Simulation summary

A neutral O vacancy (site 3 of 3) in GeSi2O6 [C2] (36-atom cell) was studied in HSE06@PBE, where its computed largest gap near E_F equals 5.821 eV and its computed HOMO-LUMO gap equals 5.821 eV.
Within PBE, ordered Sn0.875Ge0.125 [P-43m] is found to have an average volume per atom of 35.1 Å³/atom.
An isolated sheet of BiSbTe3 [C2/m] (layer count 2) was studied in r2SCAN+D3(BJ), where its computed smallest valence-to-conduction band gap at the same k-point equals 0.612 eV.
Within PET-OMat-S (machine-learned potential), GeNiPdSi [P21/m] is found to have a modulus of rigidity (Hill average) of 44.62 GPa, a Young's modulus (Voigt–Reuss–Hill average) of 120.7 GPa, a Voigt-Reuss-Hill Poisson ratio ν_VRH of 0.352, a longitudinal sound speed in the polycrystalline material of 5.066 km/s, a shear sound speed (polycrystalline) of 2.418 km/s and a Debye temperature from elastic constants of 332.3 K.
Within HSE06@PBE, CdMg2O3 [R3] is found to have a computed band-gap energy of 3.05 eV.
Within AM05, In_Ga (site 2 of 5) in AlAs6Ga5 [P3m1] (substitution level 1/15) (remark: doubtful: it includes the strain energy of another functional's geometry) is found to have a substitutional energy of 0.36 eV.
The (100) surface plane of InNi2Sb [Pmn21] (slab thickness = 3.8 Å) was studied in PBEsol, where its mean distance to the closest neighbouring atom equals 2.471 Å, its vertical distance between the film's topmost and bottommost nuclei equals 3.173 Å and its shortest interatomic distance equals 2.441 Å.
Neutral Si_Al in AlLiSi [P4/nmm] (24-atom host supercell, chemical potentials taken from the elemental phases) was studied in r2SCAN+D4 (remark: doubtful: it includes the strain energy of another functional's geometry), where its defect formation energy equals 0.84 eV.
Within r2SCAN, neutral Sc_Al in ordered Sc0.75Al0.25N [C2/m] (32-atom host supercell, chemical potentials taken from the elemental phases) (remark: doubtful: it includes the strain energy of another functional's geometry) is found to have a defect formation energy of -1.80 eV.
In_Ge in GeLiNaO6Te [R3] (substitution level 1/4) was studied in r2SCAN, where its substitutional energy equals 2.75 eV.
The (010) surface plane of nickel monophosphide [Pbca] (slab thickness = 10.3 Å) was studied in RPBE (remark: doubtful: it includes the strain energy of another functional's geometry), where its surface energy γ equals 0.67 J/m2.
The (001) surface plane of Al2Cu [P2/m] (slab thickness = 19.6 Å) was studied in PBEsol, where its surface energy γ equals 1.09 J/m2.